r2SCAN+rVV10 run on bare TiO2-terminated tetragonal SrTiO3(001) after adsorption of 5.0 HF per nm², reaction HF(g) → HF(surface, split or whole), 1.21 nm² cell (remark: not checked against measurements; a rebuilt layer, which a real surface needn't reach) finished: mean differential reaction energy over the range from zero to this coverage = -2.01 eV, average reaction energy from 2.5 per nm² to this coverage = -2.00 eV
HSE06//r2SCAN+rVV10 run on rearranged amorphous SiO2 with free OH groups after adsorption of 0.7 HCl/nm², reaction HCl(g) → HCl(surface, split or whole), 1.45 nm² cell (remark: not checked against measurements; a rebuilt layer, which a real surface needn't reach; its edge-sharing tetrahedra may be unusually reactive; one patch of a glass that a learned potential made) finished: mean differential reaction energy over the range from zero to this coverage = -2.00 eV
RPBE//r2SCAN+rVV10 run on H-terminated 4H-SiC(000-1) (one H per top C) with 9.2 H per nm² replaced by Cl, reaction H(surface) + HCl(g) → Cl(surface) + H2(g), 0.98 nm² cell (remark: r2SCAN+rVV10 missed its lab check on metals; a rebuilt layer, which a real surface needn't reach; on the hexagonally stacked one of this polytype's two terraces) finished: mean differential reaction energy over the range from zero to this coverage = 1.32 eV, average reaction energy from 6.1 per nm² to this coverage = 1.47 eV
RPBE//r2SCAN+rVV10 run on H-terminated Ge(110) (one H per top Ge) with 1.5 O per nm² adsorbed, reaction O(g) → O(surface), 1.36 nm² cell (remark: r2SCAN+rVV10 missed its lab check on metals) finished: mean differential reaction energy over the range from zero to this coverage = -5.24 eV
r2SCAN+rVV10 run on H-covered GaN(10-10) at a coverage of 12.2 H atoms/nm², starting from the clean surface, reaction H(g) → H(surface), 0.99 nm² cell (remark: not checked against measurements) finished: mean differential reaction energy over the range from zero to this coverage = -3.28 eV
rev-vdW-DF2//r2SCAN+rVV10 run on H-passivated Si(110) (one H per top Si atom) in which 4.8 H/nm² have been swapped for I, reaction H(surface) + HI(g) → I(surface) + H2(g), 1.25 nm² cell (remark: r2SCAN+rVV10 missed its lab check on metals) finished: mean differential reaction energy over the range from zero to this coverage = -0.76 eV, average reaction energy from 2.4 per nm² to this coverage = -0.64 eV
RPBE//r2SCAN+rVV10 run on Rh(111) + 16.1 O/nm² (adsorbed on the bare surface), reaction 1/2 O2(g) → O(surface), 0.75 nm² cell (remark: r2SCAN+rVV10 missed its lab check; r2SCAN+rVV10's magnetism here may be an artefact) finished: mean differential reaction energy over the range from zero to this coverage = -0.78 eV, average reaction energy from 12.1 per nm² to this coverage = 0.25 eV